Calculated properties

Within r2SCAN+rVV10 and r2SCAN, KF·2H2O [Pmc21] (remark: signs depend on the cell's orientation) is found to have an e15 coefficient of -0.06 C/m2, an e24 coefficient of -0.08 C/m2, an e31 coefficient of 0.00 C/m2, an e32 coefficient of -0.07 C/m2 and an e33 coefficient of 0.14 C/m2.